Calculations on an As atom (bonded to 4 Ga at 2.46 to 2.54 Å; 1.7 Å into the GaAs from the interface) in a stack of Al2O3 on Ga-terminated GaAs(001) with PBEsol ΔSCF on HSE06 geometries (remark: atoms' shifts narrowly missed their lab check; one small model of the interface) yield a core-level As 3d binding-energy shift (relative to the mean line inside the GaAs) of 0.04 eV, an initial-state part of the As 3d shift (relative to the mean line inside the GaAs) of 0.02 eV and a final-state (screening) part of the As 3d shift (relative to the mean line inside the GaAs) of 0.02 eV.

Calculations on the gas-phase dissociation SbMe2(iPr) → SbMe2 + iPr with CCSD(T)//ωB97X-D3(BJ) (remark: not checked against measurements) yield a bond dissociation energy at 0 K of 2.28 eV.

With r2SCAN + T-matrix and Boltzmann transport, we obtain for a carbon-on-germanium substitution in zinc-blende GeSi (ordered approximant, 1×10²⁶ neutral defects/m³) (remark: this method missed its lab check; the real, disordered material conducts heat much less well) a mean phonon-defect scattering rate (0.5 THz) of 0.0079 ns⁻¹, a mean phonon-defect scattering rate (1 THz) of 0.13 ns⁻¹, a mean phonon-defect scattering rate (1.5 THz) of 0.70 ns⁻¹, a mean phonon-defect scattering rate (2 THz) of 2.8 ns⁻¹, a mean phonon-defect scattering rate (3 THz) of 31 ns⁻¹ and a mean phonon-defect scattering rate (4 THz) of 97 ns⁻¹.

With HSE06 ΔSCF on r2SCAN+rVV10 geometries, we obtain for an F atom (in CHF2; bonded to C; one of 2 alike) of reacted CF2 (turned into CHF2 (with H from the slab, on O)) on Si(100)-(2×1), with one OH and one H on each dimer, and every OH on the same side of the row (coverage 0.85 per nm²) (remark: other products may be lower) a core-level F 1s binding energy (from the vacuum level of the adsorbate-free surface, calibrated to one measured line) of 691.39 eV.

With HSE06 ΔSCF on r2SCAN+rVV10 geometries, we obtain for a surface N atom (bonded to 2 H and Si, and to Hf of the adsorbate; 0.1 Å above the adsorbate-free surface's top heavy atom; one of 3 alike) beside the adsorbed product of the step Hf-N-H* + Ti(NMe2)4 → Hf-N-Ti(NMe2)3* + HNMe2 (earlier: HfCl4 binds at N-H and loses Cl as HCl, then NH3 replaces the grafted group's Cl with NH2, releasing HCl (three times)) on β-Si3N4(0001) surface with 6.0 NH2 and 6.0 NH groups per nm² (adsorbate coverage of 0.67 per nm²) (remark: its lab check passed, but had no case like this; the product may have lower forms) a core-level N 1s binding energy (from the vacuum level of the adsorbate-free surface, calibrated to one measured line) of 402.23 eV and a core-level N 1s binding-energy shift (relative to the substrate's own line) of 1.80 eV.

With scalar-relativistic r2SCAN, we obtain for an isolated Cr⁰–Sb⁰ atom pair (putative electronic ground state) a highest occupied orbital energy (0.3 Å apart) of -4.29 eV, a highest occupied orbital energy (0.35 Å apart) of -4.81 eV, a highest occupied orbital energy (0.4 Å apart) of -4.73 eV, a highest occupied orbital energy (0.45 Å apart) of -4.80 eV, a highest occupied orbital energy (0.5 Å apart) of -5.27 eV and a highest occupied orbital energy (0.6 Å apart) of -4.42 eV.

Calculations on *CHCHCCHCHO → *CHCHCCHCO + *H over Cu(111) with r2SCAN+rVV10//rev-vdW-DF2 (remark: the same calculation in rev-vdW-DF2 missed its lab check) yield an activation barrier from the adsorbed reactant of 0.92 eV.

Calculations on the reaction Ga(CH3)3(g) → Ga(CH3)2* + CH3* (dissociative adsorption) at the two atoms of one dimer (bare As and bare As) on clean GaAs(001)-β2(2×4) (the dimer is a top one, 2.55 nm² cell) with HSE06-D3(BJ)//r2SCAN+rVV10 (remark: not checked against measurements) yield an adsorption energy before reaction (negative if bound) of -0.76 eV and a reaction energy (from the separated reactants to the product) of -1.46 eV.

With rev-vdW-DF2//r2SCAN+rVV10, we obtain for the reaction Hf(OCH3)2* + CH3OH(g) → Hf(OCH3)3* + H* (on O) at a top Hf atom (originally bonded to 5 O) on bare a-HfO2 slab (surface area of 1.19 nm² per cell) (remark: not checked against measurements; a state may be metastable; one patch of a glass that a learned potential made) a reaction energy of the ligand's uptake of -0.73 eV.

With HISS, we obtain for an O vacancy near the interface of amorphous HfO2 on amorphous Al2O3 (5.2 Å into the amorphous HfO2 from interface 2, at a site bonded to 4 Hf) (remark: one site in one model; shallow levels aren't counted; a lower structure may be missing) a stable charge with the Fermi level at the VBM of amorphous HfO2 of 2 e and a stable charge with the Fermi level at the CBM of amorphous HfO2 of -2 e.

Calculations on the reaction O-H* + Ru(EtCp)(dmpd) → O-Ru(EtCp)* + Hdmpd (Ru(EtCp)(dmpd) = (2,4-dimethylpentadienyl)(ethylcyclopentadienyl)ruthenium) at a full inhibitor layer of bis(dimethylamino)dimethylsilane (bound by SiMe2(NMe2)2 + H* → SiC4H12N* + C2H7N; 2.1 per nm²), less one molecule per cell, on non-crystalline SiO2 with 4.1 surface OH groups per square nanometer (1.45 nm² supercell, gas pressure 10 Pa) with transition-state theory on ωB97M-V//r2SCAN+rVV10 (remark: not checked against measurements; from a constrained structure, not a true saddle; one patch of a glass that a learned potential made; the reference layer relaxed to a lower form; the slab has a lower form; with estimated vibrations) yield a log10 of the net rate per site in s⁻¹, ignoring competing reactions (150 °C) of -5.7, a log10 of the net rate per site in s⁻¹, ignoring competing reactions (250 °C) of -4.0 and a log10 of the net rate per site in s⁻¹, ignoring competing reactions (350 °C) of -3.4.

Calculations on TaTe4 in P4/mcc (r2SCAN structure) with r²SCAN (remark: without dispersion, so weakly bound layers or chains may lie too far apart) yield a mean Fermi velocity of 5.04 ×10⁵ m/s.

With ωB97M-V/C-PCM//B3LYP-D4, we obtain for Sn(OH)2F–OSn(OH)3 + H2O (aqueous Sn–O cleavage, SnO2 cluster model) (hydrolyzed in pure water, 3 more waters included explicitly) (remark: this method missed its lab check; includes the metal's uptake of water; the metal may hold too few waters; forms with a further bridge, which can be much lower, were left out) a Gibbs energy of the reactant complex relative to the separated reactants (25 °C) of -117.6 kJ/mol, a Gibbs energy of the transition state relative to the separated reactants (Sn-O breaks, 25 °C) of -78.8 kJ/mol and a Gibbs energy of the product complex relative to the separated reactants (25 °C) of -81.4 kJ/mol.

Calculations on the reaction Hf(acac)* + F* + Sn(acac)2(g) → Hf(acac)2* + SnF(acac)(g) at a top Hf atom (originally bonded to 6 F) on amorphous HfF4 (1.39 nm² cell) with RPBE//r2SCAN+rVV10 (remark: not checked against measurements; a state may be metastable; one site of one small amorphous model) yield a reaction energy of the ligand's uptake of 0.73 eV.

Calculations on NbBr4 adsorbed on Si-terminated NbSi2(10-12) with optB88-vdW//rev-vdW-DF2 (remark: the same calculation in rev-vdW-DF2 missed its lab check) yield an adsorption energy (negative if bound) of -3.16 eV and a formation energy (against Nb(s), HBr(g) and H2(g)) of -6.06 eV.

With HSE06 on r2SCAN geometries, we obtain for an O atom (bonded to 3 In and 1 Ga; 2.78 Å from the defect) at an O vacancy holding two H (charge +2; as one H on metal and a hydroxyl; the missing O was bonded to 3 Ga; nearest metals Ga at 1.6 Å, Ga at 2.1 Å, Ga at 2.7 Å, Ga at 2.9 Å and In at 3.4 Å) in a-InGaZnO4 obtained at a quenching rate of 3 K ps⁻¹ (remark: such values missed their lab check; a learned potential made the glass; includes a lasting rearrangement of the glass) a quadrupole coupling C_Q of ¹⁷O of 2.75 MHz.

With PBE0-D3(BJ), we obtain for gaseous CuCl(py) (py: pyridine) a Cu-Cl distance (centre to ligand) of 2.061 Å, a Cu-N distance (centre to ligand) of 1.881 Å, an intrinsic atomic orbital charge on the central Cu of 0.55 e and a Bader charge on the central Cu of 0.53 e.

With HSE, we obtain for Pd on Si's site in 4H-SiC in P63mc (on the hexagonal site of Si, net spin 2 μB at charge 0 and 3 μB at charge -1) a transition level above valence band (0/-1) of 1.50 eV and a transition level below conduction band (0/-1) of 1.64 eV.

Calculations on a parallel bilayer of WS2 on MoS2 with its upper layer shifted 7/12 of the cell's long diagonal from AbA AbA stacking (sites lettered from the bottom, anions in capitals, strained to a common lattice, AbA BcB is at 1/3) with r2SCAN+rVV10 (remark: not checked against measurements) yield an energy relative to AbA BcB stacking of 7.33 meV per unit cell, an interlayer spacing between the facing atomic planes of 3.180 Å and an electrostatic potential step (vacuum above minus below) of 63.8 mV.

Calculations on a rutile TiO2 supercell (8 formula units) containing 1 oxygen vacancy and 2 Ga substituting for Ti (lowest-energy config. found, stress = 0, SG P1, ideal rutile axes, a ≤ b) with r2SCAN+rVV10 (remark: not checked against measurements; functionals disagree on whether it's polar; the cell is polar, so this may be a frozen ferroelectric's response; undoped rutile TiO2 comes out much too soft; includes local shifts around the defects) yield an ionic polarization from formal charges of 11.9 μC/cm².

Calculations on the substitution of Cl⁻ for H2O in [PdCl(H2O)3]⁺ to form [PdCl2(H2O)2] in aqueous solution with DLPNO-CCSD(T)/CBS//B3LYP-D4 plus ωB97M-V/SMD solvation with no outer waters (remark: the same calculation in ωB97M-V/SMD missed its lab check; the method's mean absolute error on like measurements is 9.5 log units) yield a log10 of the binding constant at 25 °C of 15.4.

With ωB97X-D3(BJ), we obtain for the product complex of the gas-phase silylation TaCl5 + Si2Cl6 → Ta(SiCl3)Cl4 + SiCl4 (singlet) a Ta-Cl distance (bond that the reaction breaks) of 4.01 Å, a Ta-Cl Mayer bond order (bond that the reaction breaks) of 0.03, a Si-Si distance (bond that the reaction breaks) of 4.42 Å, a Si-Si Mayer bond order (bond that the reaction breaks) of 0.00, a Ta-Si distance (bond that the reaction forms) of 2.56 Å and a Ta-Si Mayer bond order (bond that the reaction forms) of 0.87.

With transition-state theory on optB88-vdW//r2SCAN+rVV10, we obtain for butanethiol adsorbed on bare Co(0001) surface (0.84 nm² supercell, gas pressure 10 Pa) (remark: not checked against measurements) a log10 of the equilibrium fractional coverage by the intact molecule, ignoring reactions (250 °C) of -0.9.

With binary-encounter-Bethe (BEB) theory on Hartree-Fock orbitals with an ωB97M-V threshold, we obtain for gaseous Al(SiH3)2 (name: bis(silyl)aluminium) (remark: not checked against measurements) a total electron-impact ionization cross section at 50 eV of 13.2 Å², a total electron-impact ionization cross section at 70 eV of 12.8 Å², a total electron-impact ionization cross section at 100 eV of 11.6 Å², a total electron-impact ionization cross section at 200 eV of 8.31 Å², a total electron-impact ionization cross section at 500 eV of 4.50 Å² and a total electron-impact ionization cross section at 1000 eV of 2.64 Å².